Simulation summary

Within r2SCAN+rVV10 with HSE06 band edges, Im-3m Mo(110) on Cmcm InVO4(001) (remark: this method failed a lab check: a barrier's change between two metals on one substrate) is found to have an electron Schottky barrier of 0.67 eV and a hole Schottky barrier of 3.98 eV.

Within dielectric-dependent PBE0, GaN covered by amorphous AlLaO3 (remark: a learned potential made the glass) is found to have a computed band gap of the dielectric of 6.150 eV.